Simulation summary

Calculations on wurtzite GaN with HISS yield a calculated smallest direct gap of 4.231 eV. As measured, GaN (P63mc) has a band gap of 3.3 eV (wurtzite).

Calculations on ZrCdCu (P-6m2) with LDA yield a ΔHf of -0.13 eV/atom.

With DD-RSH-CAM, we obtain for monoclinic F2NbO8TaZr2 (P2, #3) (+1.5% biaxial strain in the (001) plane) a calculated smallest direct gap of 6.302 eV.

Calculations on monoclinic Ge3SeSnTe3 (Pm, #6) (-1.5% biaxial strain in the (001) plane, other dimensions held) with r²SCAN+rVV10+SOC yield a strain energy Es of 3.284 meV per atom and a direction-averaged in-plane stress σip (positive for tension) of -1.284 GPa.